PBEsol gives InAl3P2As2 [R3m] an enthalpy of formation of -0.41 eV atom⁻¹. r2SCAN+SOC predicts that a neutral C interstitial in Pd5AuIn6 [P2/m] (24-atom cell, from the pure elements) (remark: doubtful: it includes the strain energy of another functional's geometry) has an E_form of 3.97 eV. r2SCAN+rVV10 predicts that CrMo4 [I4/m, tetragonal] has an atomic volume of 14.7 Å3/atom. HSEsol predicts that a freestanding sheet of In2S2Se [R-3m, rhombohedral] (2-layer slab) (remark: doubtful: the cells may differ in a second way, such as a distortion that only some of them made, so their differences needn't come from the stated change) has an ionization potential (IP) of 6.87 eV. PBEsol gives a Mn2Ni9Pt(0001) slab [P-3m1, trigonal] (12.3 Å thick film) an electron work function of 5.12 eV. N12 predicts that an As(Si) center (5-fold site) in CuLa2Pt4Si3 [C222, orthorhombic] (on 1 of 9 sublattice sites) has an electronic DOS in a window of about ±0.4 eV centered on the Fermi energy of 0.533 states/eV per atom. HSE06 gives CuGa3P2S2 [P-4m2, tetragonal] a calculated bandgap of 1.90 eV. PBEsol gives Cu2NiPd [R-3m, rhombohedral] an incompressibility of 192 GPa. r2SCAN+SOC predicts that a FN5Y6(010) slab [C2/m, monoclinic] (10.3 Å thick film) has an electron work function of 2.97 eV. MACE-MPA-0 (machine-learned potential) gives FeGaPt2 [I4/mmm, tetragonal] an atomic volume of 14.6 Å3/atom. PBEsol+DMFT predicts that Al2CrIr [Fm-3m, cubic] has a maximum long-time d-shell magnetic moment in the paramagnetic phase of 2.911 μ_B and a highest instantaneous on-site magnetic moment of the d electrons of 3.237 μ_B. r2SCAN-L predicts that NiPd3Se8 [C2/m, monoclinic] has an electronic DOS in a window of about ±0.4 eV centered on the Fermi energy of 0.420 states/eV per atom.